First-principles data

- bare (110) face of RuAl, surface Ru atom (bonded to 6 Al and 4 Ru, and to 2 C and Ni of the adsorbate; 0.2 Å above the adsorbate-free surface's top heavy atom; one of 2 alike) beside intact adsorbed NiCp2, adsorbed at an areal density of 1.00/nm²: r2SCAN ΔSCF on r2SCAN+rVV10 geometries (remark: its lab check passed, but had no case like this; partly dissociated, with a bond stretched by over 18%) EB(Ru 3d5/2) − EB(substrate Ru 3d5/2) 0.29 eV, initial-state contribution to the Ru 3d5/2 core-level shift relative to the substrate peak 0.38 eV
- Ru [Fm-3m], constant hydrostatic P = 8 GPa, tension ∥ [111], other σij relaxed, σ and ε referenced to the state under P alone: RPBE (remark: not checked against measurements; in r2SCAN an instability sets in before the peak) ideal strength in tension (first peak of the true stress vs. strain curve) 52.9 GPa, critical engineering strain εc at peak tensile stress 20 %
- amorphous ternary oxide containing indium and gallium in a mole ratio of 2 to 1, In atom (neighbours O at 2.06, 2.11, 2.17, 2.18, 2.36 and 2.39 Å; nearest metal Ga at 3.16 Å; 2.43 Å from the defect) at interstitial H (charge +1; as a hydroxyl; nearest metals In at 2.4 Å, In at 2.4 Å, In at 3.0 Å, Ga at 3.1 Å and Ga at 3.1 Å): LAK ΔSCF on r2SCAN geometries (remark: not checked against measurements; a learned potential made the glass; without the cell's charged background, about 0.2 eV higher per unit of positive charge) In 3d core-level shift (CLS) from the mean In binding energy in the pristine film -0.20 eV
- a free-standing (001) film of 6 cation layers cut from monoclinic (P21/c) HfO2, 2×1 cell, bare, doped with 2 Al for Hf and 1 O vacancy per 53 Å² cell, dopants in the second cation layer: PBEsol on r2SCAN+rVV10 geometries (remark: not checked against measurements) Al solution energy referenced to α-Al2O3 and m-HfO2 0.720 eV per Al, vacuum-level offset of the doped film minus that of the undoped film (dopant-side face relative to the opposite face) 0.54 eV
- tetragonal TiSrO3 [I4/mcm], Ti-site vacancy, total magnetization (μB): 0 for q = 0, 1 for q = -1, metastable minimum for q = 0: HSE (remark: a lower electronic state was found; one charge is never the lowest (negative U); one charge would lose its carrier to a band; depends on the cell's size; may include a distortion of the host itself; such barriers missed their lab check, and real ones can be far lower) ΔEb for electron capture, q = 0 (classical, from potential energy curves along the configuration coordinate) 1.23 eV, Marcus electron-capture barrier, q = 0 1.22 eV, hole capture barrier Eb (classical, CCD, initial charge state q = -1) 0.30 eV, activation barrier for capture of a hole at charge -1, Marcus model 0.28 eV
- freestanding Hf0.5Zr0.5O2 membrane with (101) faces and 5 cation layers, derived from the tetragonal P42/nmc polymorph, indexing cell: 3.6 × 3.6 × 5.2 Å, cation order: alternating Hf/Zr planes, adsorbates: none: r2SCAN+rVV10 (remark: not checked against measurements; it may have no barrier to the lower form; only metastable) surface formation energy (mean of both faces) 1.5 J/m2, excess energy over the monoclinic bulk crystal (space group P21/c) 519.0 meV per cation, relative energy (vs. this slab's lowest-energy structure found) 9 meV per cation, magnitude of the vacuum-level step across the film 0.02 eV
- (OH + H)/Si0.5Ge0.5(100) (Si–OH and Ge–H on each dimer, alternate sides of the row), surface Si atom (bonded to O, Si and Ge, and to O of the adsorbate; 1.4 Å below the adsorbate-free surface's top heavy atom) beside reacted hexafluoroacetylacetone (enol) (inserted into a surface Ge-Si bond), adsorbed at an areal density of 0.82/nm²: r2SCAN+rVV10 (remark: one random arrangement of the alloy; other products may be lower) bonded Si–O distance 1.65 Å, Si-Si bond distance 2.36 Å, bonded Si–Ge distance 2.38 Å, substrate–adsorbate bond distance d(Si–O) 1.67 Å
- monoclinic HfO2, defect pair of a substitutional N impurity at the O site and a substitutional Ba impurity at the Hf site, charge +2, spin 1/2, on the O site with 3 Hf at a mean 2.08 Å, about C1 symmetry, nucleus: N with 2 O at 1.34 to 1.36 Å, 2 Hf at 2.26 to 2.67 Å and 1 Ba at 2.85 Å, part of the defect and with the most spin: HSE p-orbital spin population in the atom's PAW sphere 0.457 electrons
- CoTi [Pm-3m], interstitial C, most stable site, C next to 2 Co and 4 Ti: r²SCAN (remark: run without spin, though r2SCAN and PBEsol would make the crystal ferromagnetic) C vibrational energy ħω (lowest of three modes, frozen host lattice) 77 meV, C LVM energy (middle of 3 modes, fixed host) 77 meV, ħω_max of the three C modes (fixed host) 86 meV
- RuSi [Pm-3m], vacancy-mediated migration of Co, on the Ru sublattice, in a pair with one Ru vacancy: optB86b-vdW on r2SCAN geometries (remark: not checked against measurements) Eb(solute–vacancy), with Eb > 0 for attraction 0.21 eV
- free-standing TiO2 in the rutile structure (P42/mnm, (001) slab, thickness = 10 cation layers), (2×2) surface cell of 84 Å², 4 HF adsorbed per side: r2SCAN+rVV10 (remark: not checked against measurements) surface formation energy (mean of both faces, relative to the crystal and free HF at 0 K) 0.1 J/m2, ΔE_ads per HF vs. the bare slab (exothermic if negative) -2.041 eV
- GaN (10-10) facet with one Ga–NH2 bond per top Ga and one N–H bond per top N, reaction N-H* + AlMe3 → N-AlMe2* + CH4 (first ligand exchange), periodic cell with a 0.99 nm² cross section: HSE06-D3(BJ)//r2SCAN+rVV10 (remark: r2SCAN+rVV10 missed its lab check on barriers) forward barrier from the adsorbed state 1.22 eV, E(TS) − E(separated reactants) -0.40 eV, ΔE‡_rev (adsorbed products → TS) 1.92 eV
- single F atom adsorbed on W(211): transition-state theory on RPBE with PBEsol's prefactor (remark: the same calculation in r2SCAN+rVV10 missed its lab check on barriers) jump rate per path in the next-easiest direction after the easiest at 25 °C 9e-13 s⁻¹, jump rate per path in the next-easiest direction after the easiest at 100 °C 9.4e-08 s⁻¹, jump rate per path in the next-easiest direction after the easiest at 250 °C 0.050 s⁻¹, jump rate per path in the next-easiest direction after the easiest at 400 °C 75 s⁻¹
- O vacancy near the interface of SiO2 on relaxed Si0.5Ge0.5(001), molecular O2 reference state, Fermi level at Ev of Si0.5Ge0.5, site bonded to 2 Si lying 0.0 Å into amorphous SiO2 from interface 1: r²SCAN (remark: one site in one model; not checked against measurements) E_f (q = 0) 4.73 eV, E_f (q = -1) 7.82 eV, E_f (q = -2) 8.74 eV
- amorphous SiOCN with 11% H (modelled as Si40O40N18C10H14), reaction Si-O + H2S → Si-SH + H-O of one molecule with one Si-O bond, at one 1.66 Å bond picked as typical, with the attacked Si bonded to 2 O, 1 N and 1 C, and the leaving O to 2 Si at an angle of 120° to the bond, at the transition state: r2SCAN+rVV10 (remark: the glass is a bond-switching model; the attacked bond doesn't fully break) net Bader charge of the silicon atom under attack 2.92 e, Bader charge q(O) of the leaving atom -1.56 e, QTAIM charge of the molecule's S atom -0.48 e, net Bader charge on the transferring H 0.63 e
- β-Ga2O3, defect pair of a substitutional Ca impurity at the Ga site and a substitutional C impurity at the O site, charge 0, spin 1/2, on the O site with 3 Ga at a mean 1.91 Å and the Ga site with 6 O at a mean 2.00 Å, about C1 symmetry, nucleus: Ca with 5 O at 2.16 to 2.34 Å and 1 C at 2.58 Å, part of the defect, 2.58 Å from the atom with the most spin: HSE calcium-43 NQCC -5.40 MHz, electric field gradient asymmetry parameter 0.34, atomic spin population (Voronoi partitioning) 0.039 electrons, PAW-sphere s spin population of the atom 0.008 electrons, p-orbital spin population in the atom's PAW sphere 0.004 electrons, d contribution to the site's PAW-sphere spin magnetisation 0.015 electrons
- the aqueous equilibrium [Sb(OH)6]⁻ + C2H4O2 ⇌ [Sb(C2H3O2)(OH)5]⁻ + H2O, ligand, in any protonation state: acetate: ωB97M-V/SMD//B3LYP-D4 with no outer waters (remark: not checked against measurements, and ωB97M-V/SMD's mean absolute error on binding constants is 9.3 log units) log K at 25 °C 0.6, ΔG°_rxn(25 °C) -3.3 kJ mol⁻¹
- isolated neutral Re–Ir atom pair, energy: CM frame, scattering: classical, potential: repulsive part, state: lowest found: scalar-relativistic PBE0 (remark: not checked against measurements) momentum transfer cross-section σmt at a collision energy of 100 eV 5.16 Å², momentum transfer cross-section σmt at a collision energy of 300 eV 3.57 Å², momentum transfer cross-section σmt at a collision energy of 1000 eV 2.19 Å², momentum transfer cross-section σmt at a collision energy of 3000 eV 1.30 Å²
- amorphous In-Ga-Zn-O (In:Ga:Zn = 1:1:4), O atom (bonded to 1 In and 3 Zn; 3.86 Å from the defect) at interstitial H (charge +1; as a hydroxyl; nearest metals Zn at 2.4 Å, Zn at 2.5 Å, Zn at 2.5 Å, Zn at 2.7 Å and In at 3.2 Å): HSE06 on r2SCAN geometries (remark: such values missed their lab check; a learned potential made the glass; the sign means little, as η is near 1) electric quadrupole coupling constant C_Q of the O-17 nucleus -1.15 MHz
- Cl-substituted α-quartz SiO2(0001) (3.5 O nm⁻² removed from the clean siloxane surface, 2 Cl added per O removed), lateral cell area of 1.44 nm²: HSE06//r2SCAN+rVV10 (remark: a rebuilt layer, which a real surface needn't reach) LUMO level of the upper half of the slab relative to vacuum -1.36 eV
- ordered Mg0.5Zn0.5O [Pmc21], substitutional Re impurity at the Zn site, chemically ordered alloy: r2SCAN with HSE06 band edges (remark: spin-orbit coupling matters here, and is left out; less sure for a partly filled d or f shell; an unsure finite-size correction; the host's gap may be too narrow) trap level Et − Ev (2+/3+) 2.09 eV, trap depth Ec − Et (2+/3+) 1.77 eV
- reaction Al(C2H5)3* → Al(C2H5)2* + C2H5* on Al/Rh-terminated RhAl(110) precovered with 3.0 PF3 per nm², simulation cell of 1.01 nm² in the surface plane: harmonic transition-state theory on optB88-vdW//rev-vdW-DF2 (remark: the same calculation in rev-vdW-DF2 missed its lab check on clean surfaces' barriers; the layer rearranges into a higher form than its reference, and a lower one may exist; may be too fast, as any rise to the separated fragments isn't counted) log10 of the reactive sticking coefficient at 300 °C, neglecting site blocking by the layer -0.6
- transition state of the gas-phase abstraction Al(CH3CH(CH3)O)(CH3)2 + F → Al(CH3CH(CH3)O)(CH2)(CH3) + HF, on the doublet potential energy surface: ωB97X-D3(BJ) breaking carbon–hydrogen bond distance 1.71 Å, MBO(C–H) for the breaking bond 0.25, forming F–H bond length 1.01 Å, BO_Mayer(F–H) of the forming bond 0.70
- aqueous Si-Si bond oxidation reaction SiH(SiH3)2-SiH3 + H2O2 (cluster model of silicon), microsolvated by 2 additional H2O, c(etchant) = 1 mol/L, oxidation in multiple steps: ωB97M-V/C-PCM//B3LYP-D4 (remark: this method missed its lab check) free energy of the pre-reaction complex with respect to the isolated reactants at 25 °C 35.1 kJ mol⁻¹, activation free energy from the separated reactants to the first transition state (Si–O bond formation) at 25 °C 131.8 kJ mol⁻¹, ΔG of the pre-cleavage intermediate measured from the separated reactants at 25 °C 118.1 kJ mol⁻¹, Gibbs free energy of TS2 (Si–O formation, Si–Si and O–O cleavage, H transfer) relative to the separated reactants at 25 °C 139.6 kJ mol⁻¹, ΔG of the product complex vs. separated reactants (25 °C) -451.8 kJ mol⁻¹